Computed values

When tetragonal Ac1 Nb1 O4 in I41/a is calculated with G0W0@r2SCAN (with r2SCAN's spin-orbit coupling added), the calculated least direct gap by G0W0 with spin-orbit coupling is 6.70 eV and the calculated excess of the least direct gap over the band gap by G0W0 with spin-orbit coupling is 0.04 eV. We ran r2SCAN on hexagonal Ba1 Cu3 Te3 in P63/m and found that its Fermi velocity is 3.06 10⁵ m/s. When LiTiSi in P4/nmm is calculated with anisotropic Eliashberg theory in PBEsol, the superconducting temperature by anisotropic Eliashberg theory is 0.0 K. We ran r2SCAN on monoclinic Al1 In1 S3 in Cc and found that its least direct gap in r2SCAN, from whose bands the model starts is 2.22 eV. We ran HSE06+D3 on PdSeO3 in P21/m and found that its net moment is 0.0 μB/atom. We ran rev-vdW-DF2 on monoclinic N1 Sr1 in C2/m and found that its largest atomic moment is 0.13 μB, its magnetisation is 0.06 T, its size of the spin polarisation at Fermi level is 9 % and its lead of parallel spins over the best other order is 8 meV per magnetic atom. When orthorhombic Mg1 Na1 P1 in Pnma is calculated with r2SCAN, averaged at 300 K, the mean hole mass is 1.19 mₑ. When hexagonal C1 Cl1 O3 Y1 in P-6m2 is calculated with r2SCAN, the net moment is 0.0 μB/atom. When orthorhombic Co1 Sn1 Y1 in Pnma is calculated with r2SCAN, the magnetisation is 0.00 T, the size of the spin polarisation at Fermi level is 0.0 % and the lead of parallel spins over the best other order is -55 meV per magnetic atom. When NaSnP in P3m1 is calculated with r2SCAN, the electronic permittivity is 9.02. When hexagonal Al3 Ba4 Bi1 K1 Zn2 in P-6m2 is calculated with r2SCAN, the volume is 32 Å³/atom. We ran r2SCAN, averaged at 300 K on AgMgScBr6 in P312 and found that its mean hole mass is 1.65 mₑ. When monoclinic Br4 Hg7 in C2/m is calculated with r2SCAN+D4, the volume is 34 Å³/atom. We ran r2SCAN+rVV10 on ZrGeO4 in I41/a and found that its energy of formation is -2.9 eV/atom. We ran r2SCAN on hexagonal Al1 Ba1 Ge1 in P63/mmc and found that its density is 4.62 g/cm³, its energy above competing phases is -26 meV/atom, its cohesive energy is 3.75 eV/atom and its states at Fermi level is 0.45 per eV per atom. We ran r2SCAN on orthorhombic Au1 Na1 Te1 in Pnma and found that its density is 6.38 g/cm³, its energy above competing phases is -5 meV/atom and its cohesive energy is 2.88 eV/atom.